Calculated properties

Q: What does r2SCAN+rVV10 give for reconstructed hydroxylated hexagonal La₂O₃(0001) with OH groups after adsorption of 6.7 HF/nm² (1.20 nm² supercell) (remark: a rebuilt layer, which a real surface needn't reach; from a provisional projection)?
A: The mean ICOHP of unbroken O–La backbonds after surface modification (lifted surface O bound to 1 added H) is -2.38 eV.